Formula & Case & Functional & Remark & Result \\
\hline
low-density amorphous InGaZnO$_{4}$ (5.53 g/cm³) & Zn atom (bonded to 4 O; 2.45 Å from the defect) at an O vacancy with one H 4.3 Å away (charge +1; as H on metal; the missing O was bonded to 3 Ga and 1 Zn; the metals nearest to the vacant site are Ga at 2.1 Å, Zn at 2.2 Å, Ga at 2.4 Å, Ga at 2.5 Å and Ga at 3.1 Å) & HSE06 on r²SCAN geometries & such values missed their lab check; a learned potential made the glass; the structure isn't a minimum in HSE06 & electric quadrupole interaction constant C_Q(⁶⁷Zn) 20.4 MHz \\
amorphous In-Zn oxide (In:Zn = 1:5) & Zn atom (bonded to 4 O at 1.90 to 2.07 Å), defect-free, quenched sample 5 & DFT-r2SCAN & such values missed their lab check; a learned potential made the glass & electric quadrupole interaction constant C_Q(⁶⁷Zn) 24.8 MHz; quadrupolar asymmetry parameter η$_{Q}$ 0.12 \\
a-Ga-Zn-O (cation ratio Ga:Zn = 1:5) & Zn atom (bonded to 4 O at 1.91 to 1.99 Å), defect-free, quenched sample 7 & DFT-r2SCAN & such values missed their lab check; a learned potential made the glass & electric quadrupole interaction constant C_Q(⁶⁷Zn) 15.6 MHz; quadrupolar asymmetry parameter η$_{Q}$ 0.71 \\
amorphous In-Zn oxide (In:Zn = 1:2) & Zn atom (bonded to 4 O; 3.59 Å from the defect) at an O vacancy holding one H (charge +1; as H on metal; the missing O was bonded to 2 In and 2 Zn; nearest metals Zn at 1.9 Å, In at 2.0 Å, Zn at 2.3 Å, In at 2.4 Å and Zn at 3.3 Å) & LAK on r²SCAN geometries & such values missed their lab check; a learned potential made the glass & electric quadrupole interaction constant C_Q(⁶⁷Zn) -15.9 MHz \\
amorphous oxide with a metal composition of In:Ga:Zn = 1:3:6 & Zn atom (bonded to 4 O; 2.67 Å from the defect) at an O vacancy (charge +2; the missing O was bonded to 1 Ga and 3 Zn; nearest metals Ga at 2.0 Å, Zn at 2.1 Å, Zn at 2.7 Å, Zn at 2.8 Å and Ga at 3.4 Å) & HSE06 on r²SCAN geometries & such values missed their lab check; a learned potential made the glass & electric quadrupole interaction constant C_Q(⁶⁷Zn) 32.6 MHz \\
a-Ga-Zn-O (cation ratio Ga:Zn = 1:2) & Zn atom (bonded to 4 O; 3.32 Å from the defect) at an O vacancy with one H 3.9 Å away (charge -1; as H on metal; the missing O was bonded to 4 Zn; the metals nearest to the vacant site are Zn at 1.6 Å, Zn at 1.8 Å, Zn at 1.9 Å, Zn at 2.1 Å and Zn at 2.9 Å) & HSE06 on r²SCAN geometries & such values missed their lab check; a learned potential made the glass; it may ionize in a larger cell; metals trap two of the electrons, and in HSE06 such forms are almost never as stable as charge +1; the sign means little, as η is near 1 & electric quadrupole interaction constant C_Q(⁶⁷Zn) 31.7 MHz \\
amorphous In-Ga-Zn oxide (In:Ga:Zn = 1:1:2) & Zn atom (bonded to 4 O; 3.31 Å from the defect) at interstitial H (charge +1; as a hydroxyl; nearest metals Ga at 2.5 Å, Zn at 2.6 Å, Ga at 2.7 Å, In at 2.7 Å and In at 2.8 Å) & HSE06 on r²SCAN geometries & such values missed their lab check; a learned potential made the glass; includes a lasting rearrangement of the glass; the sign means little, as η is near 1 & electric quadrupole interaction constant C_Q(⁶⁷Zn) -21.6 MHz \\
a-In-Zn-O (cation ratio In:Zn = 1:1) & Zn atom (bonded to 4 O; 3.23 Å from the defect) at an O vacancy holding one H (charge -1; as H on metal; the missing O was bonded to 3 In; nearest metals In at 2.1 Å, In at 2.2 Å, In at 2.3 Å, Zn at 3.1 Å and Zn at 3.2 Å) & LAK on r²SCAN geometries & such values missed their lab check; a learned potential made the glass; it may ionize in a larger cell; metals trap two of the electrons, and in HSE06 such forms are almost never as stable as charge +1 & electric quadrupole interaction constant C_Q(⁶⁷Zn) 18.7 MHz \\
amorphous oxide with a metal composition of In:Ga:Zn = 5:1:6 & Zn atom (bonded to 4 O; 3.91 Å from the defect) at interstitial H (charge +1; as a hydroxyl; nearest metals Ga at 2.6 Å, In at 2.7 Å, In at 2.8 Å, In at 2.9 Å and Zn at 3.3 Å) & DFT-r2SCAN & such values missed their lab check; a learned potential made the glass & electric quadrupole interaction constant C_Q(⁶⁷Zn) 19.2 MHz; quadrupolar asymmetry parameter η$_{Q}$ 0.15 \\
a-Ga-Zn-O (cation ratio Ga:Zn = 1:1) & Zn atom (bonded to 3 O; to 4 O without the defect; 2.66 Å from the defect) at an O vacancy (charge +2; the missing O was bonded to 4 Zn; nearest metals Zn at 2.3 Å, Zn at 2.5 Å, Zn at 2.7 Å, Zn at 2.7 Å and Ga at 3.3 Å) & LAK on r²SCAN geometries & such values missed their lab check; a learned potential made the glass & electric quadrupole interaction constant C_Q(⁶⁷Zn) 44.3 MHz \\
amorphous oxide with a metal composition of In:Ga:Zn = 1:4:1 & Zn atom (bonded to 4 O; to 5 O without the defect; 3.86 Å from the defect) at an O vacancy (charge +2; the missing O was bonded to 3 Ga; nearest metals Ga at 2.3 Å, Ga at 2.3 Å, Ga at 2.9 Å, Zn at 3.0 Å and Ga at 3.0 Å) & HSE06 on r²SCAN geometries & such values missed their lab check; a learned potential made the glass; includes a lasting rearrangement of the glass & electric quadrupole interaction constant C_Q(⁶⁷Zn) 17.4 MHz \\
amorphous oxide with a metal composition of In:Ga:Zn = 2:1:1 & Zn atom (bonded to 4 O; 2.68 Å from the defect) at interstitial H (charge -1; as H on metal; nearest metals In at 1.8 Å, In at 1.9 Å, Zn at 2.7 Å, Zn at 3.0 Å and In at 3.2 Å) & LAK on r²SCAN geometries & such values missed their lab check; a learned potential made the glass; usually not the lowest form at this charge & electric quadrupole interaction constant C_Q(⁶⁷Zn) -29.9 MHz \\
a-In-Zn-O (cation ratio In:Zn = 5:1) & Zn atom (bonded to 5 O; 3.96 Å from the defect) at an O vacancy holding two H (charge +2; as one H on metal and a hydroxyl; the missing O was bonded to 3 In; nearest metals In at 2.0 Å, In at 2.1 Å, In at 2.3 Å, Zn at 3.4 Å and In at 3.6 Å) & DFT-r2SCAN & such values missed their lab check; a learned potential made the glass; the sign means little, as η is near 1 & electric quadrupole interaction constant C_Q(⁶⁷Zn) 20.1 MHz; quadrupolar asymmetry parameter η$_{Q}$ 0.96 \\
amorphous oxide with a metal composition of In:Ga:Zn = 1:1:4 & Zn atom (bonded to 4 O; 2.60 Å from the defect) at interstitial H (charge -1; as a hydroxyl; nearest metals Zn at 2.3 Å, Zn at 2.5 Å, Zn at 2.5 Å, Zn at 2.6 Å and Ga at 2.9 Å) & LAK on r²SCAN geometries & such values missed their lab check; a learned potential made the glass; it may ionize in a larger cell; metals trap two of the electrons, and in HSE06 such forms are almost never as stable as charge +1; includes a lasting rearrangement of the glass & electric quadrupole interaction constant C_Q(⁶⁷Zn) -16.6 MHz \\
a-In-Zn-O (cation ratio In:Zn = 1:3) & Zn atom (bonded to 4 O; 3.50 Å from the defect) at an O vacancy with one H 3.5 Å away (charge -1; as H on metal; the missing O was bonded to 1 In and 3 Zn; the metals nearest to the vacant site are Zn at 1.5 Å, Zn at 2.0 Å, Zn at 2.1 Å, In at 2.1 Å and In at 3.5 Å) & DFT-r2SCAN & such values missed their lab check; a learned potential made the glass; it may ionize in a larger cell; metals trap two of the electrons, and in HSE06 such forms are almost never as stable as charge +1 & electric quadrupole interaction constant C_Q(⁶⁷Zn) 27.6 MHz; quadrupolar asymmetry parameter η$_{Q}$ 0.55 \\
a-In-Zn-O (cation ratio In:Zn = 2:1) & Zn atom (bonded to 5 O; 2.85 Å from the defect) at interstitial H (charge -1; as H on metal; nearest metals Zn at 1.9 Å, In at 2.0 Å, Zn at 2.1 Å, Zn at 2.8 Å and In at 3.3 Å) & HSE06 on r²SCAN geometries & such values missed their lab check; a learned potential made the glass; usually not the lowest form at this charge & electric quadrupole interaction constant C_Q(⁶⁷Zn) -24.3 MHz \\
amorphous oxide with a metal composition of In:Ga:Zn = 3:1:1 & Zn atom (bonded to 3 O; to 4 O without the defect; 2.42 Å from the defect) at an O vacancy (charge 0; the missing O was bonded to 3 In and 1 Zn; nearest metals In at 1.8 Å, In at 2.1 Å, Zn at 2.4 Å, In at 2.4 Å and Ga at 2.9 Å) & DFT-r2SCAN & such values missed their lab check; a learned potential made the glass & electric quadrupole interaction constant C_Q(⁶⁷Zn) 53.7 MHz; quadrupolar asymmetry parameter η$_{Q}$ 0.48 \\
amorphous oxide with a metal composition of In:Ga:Zn = 2:1:3 & Zn atom (bonded to 4 O at 1.92 to 1.99 Å), defect-free, quenched sample 6 & HSE06 on r²SCAN geometries & such values missed their lab check; a learned potential made the glass & electric quadrupole interaction constant C_Q(⁶⁷Zn) 11.8 MHz \\
amorphous Ga-Zn oxide (Ga:Zn = 2:1) & Zn atom (bonded to 4 O; 3.98 Å from the defect) at an O vacancy holding one H (charge +1; as H on metal; the missing O was bonded to 2 Ga and 1 Zn; nearest metals Ga at 1.7 Å, Zn at 1.8 Å, Ga at 3.0 Å, Zn at 3.3 Å and Ga at 3.5 Å) & DFT-r2SCAN & such values missed their lab check; a learned potential made the glass & electric quadrupole interaction constant C_Q(⁶⁷Zn) 15.6 MHz; quadrupolar asymmetry parameter η$_{Q}$ 0.40 \\
amorphous oxide with a metal composition of In:Ga:Zn = 2:1:2 & Zn atom (bonded to 4 O; 3.80 Å from the defect) at an O vacancy (charge +2; the missing O was bonded to 2 In and 1 Zn; nearest metals In at 1.7 Å, In at 2.4 Å, Zn at 2.8 Å, Ga at 3.1 Å and Zn at 3.5 Å) & DFT-r2SCAN & such values missed their lab check; a learned potential made the glass & electric quadrupole interaction constant C_Q(⁶⁷Zn) -17.2 MHz; quadrupolar asymmetry parameter η$_{Q}$ 0.36 \\